Simulation summary

Calculations on the reaction Ir(C2H4)2(acac)* + H* → Ir(C2H4)2* + Hacac* on Ir(211) precovered with 5.5 H per nm² (1.82 nm² cell, Hacac: acetylacetone (enol), acac: acetylacetonate) with RPBE//rev-vdW-DF2 (remark: the barrier may be too low, as DFT didn't follow the whole path; DFT didn't follow the whole path) yield a reaction barrier referenced to the separately adsorbed reactants of 0.86 eV. With r2SCAN+rVV10//rev-vdW-DF2, we obtain for Al(CH$_{3}$)$_{3}$Cl* + MoCl$_{4}$* → Al(CH$_{3}$)$_{2}$Cl* + Mo(CH$_{3}$)Cl$_{4}$* on Mo(111) (remark: the same calculation in rev-vdW-DF2 missed its lab check; the path may rise further; the barrier may be far too high, as the path may not begin at the reactant's lowest pose; only an estimate, as no saddle converged; further bonds break past the saddle) a reaction barrier referenced to the separately adsorbed reactants of 0.58 eV. Calculations on the conversion of adsorbed CH$_{2}$CHCH and adsorbed oxygen into adsorbed CH$_{2}$CCH and adsorbed OH on Rh(100) with RPBE//rev-vdW-DF2 yield a reaction barrier referenced to the separately adsorbed reactants of 1.18 eV. Calculations on the reaction Ru(chd)(CO)3* + O* → Ru(CO)3* + cyclo[CH(O)CH2CH2CHCHCH]* on Ru(10-15) precovered with 5.9 O per nm² (1.69 nm² cell, chd: 1,3-cyclohexadiene) with optB88-vdW//rev-vdW-DF2 (remark: the same calculation in rev-vdW-DF2 missed its lab check on clean surfaces' barriers; a ligand is bound by another atom than usual; the layer rearranges into a higher form than its reference, and a lower one may exist; an adsorbed state may be short-lived; the barrier may be far too high, as the path may not begin at the reactant's lowest pose; the search may have missed a lower arrangement of the layer; only an estimate, as no saddle converged) yield a reaction barrier referenced to the separately adsorbed reactants of 2.06 eV. With rev-vdW-DF2, we obtain for the reaction Hf(MeCp)2(NH2)* + H* → Hf(MeCp)(NH2)* + MeCpH* on Hf/N-terminated HfN(100) (MeCpH: 1-methylcyclopentadiene) (remark: this method missed its lab check; the saddle is only one stage's, and another may be higher; DFT didn't follow the whole path) a reaction barrier referenced to the separately adsorbed reactants of 1.24 eV.